DFT results

1. Rb2PbTe2 (space group Ibam), -0.75% biaxial strain in the (001) plane: DFT (PBEsol) energy relative to the unstrained cell 0.476 meV/atom, mean in-plane stress, positive in tension -0.218 GPa
2. SrPdIn (space group Pnma): DFT (r2SCAN) density of states within about 0.4 eV of the Fermi level 0.496 states/eV per atom
3. MgMnTeO6 (space group P312): DFT (PBEsol) (remark: not the ground state; without LO-TO splitting) top optical phonon 674 cm-1
4. TaPd5Si (space group P4/mmm): hybrid DFT (HSE06) volume 15.2 Å³/atom
5. RuCu3Al3 (space group #160), under uniaxial strain of -1% in the [11-20] direction: DFT (r2SCAN) lattice constant a 2.768 Å, lattice constant c 42.56 Å, density 6.631 g/cm³, mean distance to the nearest neighbour 2.556 Å, shortest distance from Ru to its first shell of neighbours 2.559 Å, longest distance from Ru to its first shell of neighbours 2.768 Å
6. ZnHg4Se2Te3 (space group C2/m): DFT (PBEsol) density 9.481 g/cm³, mean distance to the nearest neighbour 2.812 Å, lattice constant a 13.61 Å, lattice constant b 4.108 Å, lattice constant c 10.14 Å, β of the conventional cell 119.5 °
7. WCoGe (space group Pnma): DFT (r2SCAN) density 13.21 g/cm³, mean distance to the nearest neighbour 2.396 Å, lattice constant a 6.185 Å, lattice constant b 3.626 Å, lattice constant c 7.070 Å, mean distance from the W site to its 11 nearest neighbours 2.740 Å
8. BaSi7P10 (space group #1): DFT (r2SCAN) hole mass (harmonic mean over directions) 1.239 m_e
9. RbAg2AuS2 (space group #12), ordered C2/m structure with 33% unlike-atom pairs: r2SCAN+D4 theoretical band gap 2.10 eV
10. Sc4ZrAg (space group #123): r2SCAN+SOC density of states within about 0.2 eV of the Fermi level 1.390 states/eV per atom
11. Nb3W (space group #71): PET-OMat-S (machine-learned potential) lowest optical phonon at the zone centre (negative if imaginary) 132.3 cm⁻¹
12. MgNi2Cl6 (space group #12): r2SCAN+rVV10 shear modulus (Hill average) 16.31 GPa, Young's modulus (Hill average) 41.04 GPa, largest spin moment on one atom 1.601 μB, Poisson's ratio (Hill average) 0.259
13. CaCu3PdZn2 (space group #42), ε_biax = -1.6% in the (001) plane: vdW-DF (remark: doubtful) density of states within about 0.2 eV of the Fermi level 0.333 states/eV per atom
14. CaAgZnSi2 (space group #119): DFT (r2SCAN) theoretical band gap 0.00 eV
15. NaGaW2O8 (space group #164): DFT (PBEsol) bulk modulus 51 GPa
16. Co12Cu3Pd (space group #187): EAM (force field) volume 11.5 Å³/atom
17. NbCoSe2 (space group #115), ε_biax = +3.6% in the (001) plane: r2SCAN+rVV10 net moment 0.13 μB/atom
18. PbZnTe2 (space group #156), lattice fixed to that of HgZnTe2: hybrid DFT (HSE06) theoretical smallest direct gap 1.206 eV
19. Rb2K2CdP2 (space group #166): DFT (r2SCAN) (remark: without LO-TO splitting) top optical phonon 341 cm-1
20. C5H8NO3PSe (space group P21/c): r2SCAN+D3(BJ) energy of formation -0.57 eV/atom
21. Ga8P2As4BiSb (space group #121): hybrid DFT (HSE06) theoretical smallest direct gap 0.782 eV
22. Pt2NiCuAl6 (space group #156): MACE-MPA-0 (machine-learned potential) shear modulus (Hill average) 71.49 GPa, Young's modulus (Hill average) 184.0 GPa, elastic constant C11 223.3 GPa, elastic constant C12 90.80 GPa, elastic constant C13 98.89 GPa, elastic constant C33 281.3 GPa
23. RbZrBr3 (space group #194): DFT (LDA) volume 28.6 Å³/atom
24. HfMoSe4 (space group #164): rVV10 energy of formation -0.76 eV/atom